DFT results

GGA-PBEsol run on TlPd5CsTe2 (P4/mmm, #123) finished: electrical resistivity of a square nanowire 8 nm wide at room temperature = 29.9 uOhm cm